Calculated properties

compound	symmetry	method	theoretical E_g [eV]	measured
Ba2InTaS6	P2_1/c, #14	HSE06	1.62	-
BiMgCdAlTe2	R3m, #160	HSE06	0.93	-
PbHgO3	P6_3/mmc, #194	r2SCAN	0.00	-
Cs6TaVTe8	Pmn2_1, #31	r²SCAN+rVV10	1.33	-
ordered NbI2.5Br0.5	Pmmn, #59	r²SCAN+rVV10	0.35	-
Be2Ge3O8	C2/m, #12	HSE06	4.86	-
CaGa2O4	P21/c	HSE06	4.88	-
Sc4GaS3	I4/mmm, #139	r2SCAN	0.00	-
CaPt2SnO6	P2/m	HSE06	1.05	-
RaBa2Cu2O5	Cmcm, #63	r²SCAN+U	1.50	-
CsSn3As3	Pnma	HSE06	1.37	-
Sc2O3	R-3c	DD-RSH-CAM	7.49	Sc2O3 (Ia-3): band gap 6.0 eV (approximate)
HgGaAlGeAs4	P-42_1m, #113	HSE06	0.86	-
ordered Sn0.5Ge0.5Te	Cm, #8	HSE06	0.70	-
ordered Sc0.5In1.5Ga3O6N	P3m1, #156	HSE06	2.46	-
LaAgTi2O6	Pc, #7	r²SCANh	2.79	-
MoTc4AlSi2	I4/mcm, #140	r2SCAN	0.00	-
Cs4KSiBiAs2	P21/m	G0W0 with spin-orbit coupling	1.21	-
Li2BaSiS4	I-42m, #121	PBEsol	2.52	-
ordered Sr0.5Ca0.5In2SbAs	P2_1/m, #11	HSE06+D3	0.47	-
TlAl3Te5	P2_13, #198	HSE06	1.50	-
2H-silicon carbide	-	r²SCANh	3.23	band gap 3.2 eV (2H)
Hg2BeTe3	Cc, #9	HSE06	1.16	-
NF3 (nitrogen trifluoride)	P2_13, #198	r²SCAN+rVV10	7.35	-